| compound | symmetry | case | method | remark | result |
|---|---|---|---|---|---|
| KAu5 | P6/mmm | - | phonons alone in r2SCAN, at 300 K | - | electron MFP at 300 K from r²SCAN 16.0 nm |
| NbReS4 | Pmma | temperature: 300 | Boltzmann equation in r2SCAN+rVV10 | relaxed again to a volume 8% larger than its try's | average lattice thermal conductivity at 300 K from the Boltzmann transport equation with r2SCAN 55.29 W/m·K; lattice thermal conductivity along the least conductive direction at 300 K (dispersion-corrected r2SCAN) 3.13 W/m·K; r2SCAN Boltzmann-transport lattice thermal conductivity anisotropy (highest/lowest direction) at 300 K 29.62; average frequency-normalised phonon broadening at 300 K from r2SCAN including dispersion interactions 0.2 %; Wigner coherence term as a fraction of the total lattice thermal conductivity at 300 K (r2SCAN, Boltzmann transport) 0.07 % |
| Li2Cd3GeTe4S2 | P1 | - | r2SCAN | - | shear modulus 15 GPa; Young's modulus of elasticity 39 GPa |
| orthorhombic PtSi | Pnma | - | r2SCAN | - | slope of wavenumber versus pressure for the highest mode at the Brillouin zone centre 2.36 cm⁻¹ per GPa; −∂ln ω/∂ln V of the highest-frequency phonon at Γ 1.07; pressure coefficient of the highest-frequency Raman mode 2.14 cm⁻¹ per GPa; minimum Grüneisen parameter of zone-center modes above 50 cm⁻¹ 0.98; bulk modulus under hydrostatic pressure 188 GPa; highest zone-centre vibrational wavenumber excluding the longitudinal-optical (LO) shift 412 1/cm |
| MgNb2N3 | P6322 | - | r2SCAN | - | calculated Eg 0.0 eV |
| Ba2O6PbTi | Fm-3m | - | an optimally tuned hybrid (PBE-based) | - | SR exact-exchange weight from optimal tuning 19.6 %; spatial spread of the Wannier orbital on which the hybrid functional is tuned 1.40 Å² |
| Ni3SiTa2 | P6_3/mmc | - | r2SCAN | - | bandwidth of hyperbolic dispersion 0.00 eV; chroma 2; CIELAB L* 78; a* 1; yellowness (b*) 2; lowest plasma energy Ep over electric-field directions 2.82 eV |
| YBiTe3 | R-3m | - | r2SCAN+rVV10 | - | bulk modulus B0 27 GPa |
| Ga4As3P | P-43m | - | r2SCAN | - | average volume per atom 22 Å³ per atom |
| Al2BeC2 | R3m | carriers: electrons | PBEsol, with the gap widened to HSE06's | - | ion-clamped dielectric constant (Eg increased to the HSE06 value) 6.8; static permittivity εs (HSE06-corrected band gap) 14.7 |
| Ga2In5 | Ibam | - | r2SCAN | - | magnetic moment 0.0 Bohr magnetons per atom |
| MgSb(AsF3)(BF4)2F3 | R3 | - | rev-vdW-DF2 | - | enthalpy of formation -2.7 eV per atom |